Calculated properties

## interstitial N atom in the vicinity of the a-SiO2/a-InGaZnO4 interface, 1.8 Å into the amorphous InGaZnO4 from interface 2, bonded to 1 Ga + 2 O at charge +3, bonded to 1 In + 1 O + 1 Si + 1 Zn at charge -1
HSE06 hybrid DFT results
remark: one site in one model; this method missed its lab check
14N isotropic hyperfine interaction at the main spin-bearing atom, charge state +1: 26.6 MHz

## N replacing O near the interface between an Al2O3 overlayer and Al0.25Ga0.75N(0001), depth 1.7 Å in a-Al2O3 from interface 2 with the N face (000-1) of Al0.25Ga0.75N, site with 3 Al neighbours
HSE06 hybrid DFT results
remark: one site in one model; this method missed its lab check
14N isotropic hyperfine interaction at the main spin-bearing atom, charge state +2: 34.0 MHz

## a Ga vacancy near the interface of Al2SiO5 on GaN(0001), 4.1 Å into the GaN from interface 2, the N face, (000-1), of GaN against Al2SiO5, at a site bonded to 4 N
HSE06 hybrid DFT results
remark: one site in one model; this method missed its lab check
14N isotropic hyperfine interaction at the main spin-bearing atom, charge state -2: 37.1 MHz

## V_Al near the SiO2/Al0.25Ga0.75N interface on the polar faces of Al0.25Ga0.75N, site 5.8 Å inside Al0.25Ga0.75N from interface 1, where the metal face (0001) of Al0.25Ga0.75N meets SiO2, with 4 N nearest neighbours
HSE06 hybrid DFT results
remark: one site in one model; this method missed its lab check
14N isotropic hyperfine interaction at the main spin-bearing atom, charge state 0: 12.4 MHz

## O vacancy with added N near the interface of SiO2 on the (001) surface of Si (model 3), 5.6 Å into the a-SiO2 from interface 1
HSE06 hybrid DFT results
remark: one site in one model; this method missed its lab check
14N isotropic hyperfine interaction at the main spin-bearing atom, charge state 0: 27.4 MHz

## oxygen vacancy with an added nitrogen atom near the interface of orthorhombic Hf0.5Zr0.5O2(100) deposited on amorphous Al2O3, 0.0 Å into the a-Al2O3 from interface 1
HSE06 hybrid DFT results
remark: one site in one model; this method missed its lab check
14N isotropic hyperfine interaction at the main spin-bearing atom, charge state +4: 41.2 MHz

## O_i near the SiO2/GaN(1-100) interface, defect bonded to 2 Ga and 1 Si at q = +2 and to 1 Ga and 1 Si at q = -2, located in amorphous SiO2 0.7 Å from interface 1
HSE06 hybrid DFT results
remark: one site in one model; the defect moves or rebonds away from this site; this method missed its lab check
14N isotropic hyperfine interaction at the main spin-bearing atom, charge state +2: 29.1 MHz

## O-vacancy–N complex near the SiO2/Si0.75Ge0.25(001) interface (Si0.75Ge0.25 strained to Si), Si0.75Ge0.25 side of interface 1, d = 0.3 Å
HSE06 hybrid DFT results
remark: one site in one model; this method missed its lab check
14N isotropic hyperfine interaction at the main spin-bearing atom, charge state 0: 9.4 MHz

## Ga vacancy near the pseudomorphic Al0.5Ga0.5N/GaN(0001) interface, 1.6 Å inside GaN from its N-polar (000-1) interface with Al0.5Ga0.5N (interface 2), bonded to 4 N
HSE06 hybrid DFT results
remark: one site in one model; the defect moves or rebonds away from this site; this method missed its lab check
14N isotropic hyperfine interaction at the main spin-bearing atom, charge state +2: 55.4 MHz